| compound | space group | system | theory | remark | result |
|---|---|---|---|---|---|
| W2Pt3 | I4/mmm | - | PET-OMat-S (machine-learned potential) | - | elastic stiffness c44 106.7 GPa; Poisson's ratio (Voigt–Reuss–Hill average) 0.316; longitudinal wave velocity of the polycrystalline aggregate 4.448 km s⁻¹; transverse elastic wave velocity in the polycrystal 2.305 km s⁻¹; Debye temperature (elastic) 307.4 K |
| Sc2ZnSeS3 | Cm | on the lattice of ZnGa2SeS3 | PBEsol | - | computed bandgap 1.54 eV |
| AlGaNP | Pmn2_1 | - | MACE-MPA-0 (machine-learned potential) | - | Debye temperature (elastic) 449.1 K |
| Ga3InP2Sb2 | P3m1 | - | WC | - | average DOS within approximately ±0.2 eV of the Fermi level 0.045 states/eV per atom |
| VHf3N4 | P-6m2 | - | MACE-MPA-0 (machine-learned potential) | - | mean atomic volume 11.0 Å³/atom |
| hcp Al | P6_3/mmc | +3.6% shear strain between [1-100] and [0001] | PET-OMAD-S (machine-learned potential) | without LO-TO splitting | highest optical phonon frequency at Γ 317 cm-1 |
| Lu10CuAu | I4/mmm | +1.2% uniaxial strain along [001] | SOGGA | - | average DOS within approximately ±0.4 eV of the Fermi level 1.244 states/eV per atom; strain-induced change in total energy 0.517 meV/atom; axial stress under uniaxial loading (tensile positive) 0.687 GPa |
| CoIrW2 | I4/mmm | - | vdW-DF-cx | - | ΔHf -0.13 eV atom⁻¹ |